Simulation summary

Crystal	Symmetry	Theory	Result
TlBr₂	I4₁/a, No. 88	r2SCAN+rVV10	average Tl Bader charge 0.92 e; average Br Bader charge -0.46 e
TaPdP₂	Pnma, No. 62	r2SCAN meta-GGA	real permittivity ε′ at 633 nm 1.2; imaginary part of the dielectric function at 633 nm 21
HfIn	C2/m, No. 12	r2SCAN meta-GGA	average Hf Bader charge 0.70 e; average In Bader charge -0.70 e
Pd₂PtGa	Fmmm, No. 69	r2SCAN meta-GGA	real permittivity ε′ at 633 nm 1.2; imaginary part of the dielectric function at 633 nm 30
Ca₂PdN	Cmcm, No. 63	r2SCAN meta-GGA	elastic constant C11 98.2 GPa; elastic constant C12 40.5 GPa; elastic constant C13 41.5 GPa; elastic constant C22 97.6 GPa; elastic constant C23 37.1 GPa; elastic constant C33 130 GPa
Mg3Pd7P4	C2/m	r2SCAN meta-GGA	ħω_p (intraband, unscreened) 3.47 eV; minimum principal-axis bare plasma energy ħω_p,min 2.82 eV; lowest plasmon energy 18.12 eV; localised surface plasmon Q factor (−ε1/ε2) for 633 nm light 0.11; solar absorptance of an opaque sample 45 %; luminous transmittance T_lum for a 10 nm thin film 37 %
Ca₂Rh₃Sb	R-3m, No. 166	r2SCAN meta-GGA	calculated band gap Eg 0.0 eV
VFe2Ni5	Fmm2	r2SCAN meta-GGA	minimum Ni–Ni interatomic distance 2.45 angstrom; minimum iron–nickel bond distance d_min 2.49 angstrom; minimum vanadium–nickel bond distance d_min 2.49 angstrom
Ca2BiIrO8	Cmmm	r2SCAN meta-GGA	conduction-band density-of-states effective mass 3.5 m0; Nc at 300 K 1.6e+20 cm^-3; E_CB2 − E_CB1 0.24 eV; effective mass of holes 2.5 m0; hole DOS effective mass 5.2 m0; effective density of states in the valence band at 300 K 3e+20 cm^-3
TlCoScF₆	C2/m, No. 12	HSE06 hybrid DFT	calculated Eg (direct) 3.86 eV; calculated band gap including spin-orbit coupling 3.56 eV
BaZnSe₂	P4₂/m, No. 84	r2SCAN+rVV10	enthalpy of formation -1.5 eV/atom
PrGa₆	P4/nbm, No. 125	r2SCAN meta-GGA	ħω_p (intraband, unscreened) 4.10 eV; minimum principal-axis bare plasma energy ħω_p,min 2.49 eV; lowest plasmon energy 13.92 eV; solar absorptance of an opaque sample 37 %; luminous transmittance T_lum for a 10 nm thin film 12 %; hyperbolic spectral bandwidth Δ(ħω) 0.00 eV